Calculated properties

Crystal, Symmetry, System, Functional, Remark, Overall reaction energy per atom removed [eV]
SnF₄(s), I4/mmm, etch reaction SnF4(s) + 3 HNMe2(g) → SnF(NMe2)3(g) + 3 HF(g), RPBE//r2SCAN+rVV10, only r2SCAN+rVV10 has a lab check's verdict, 2.21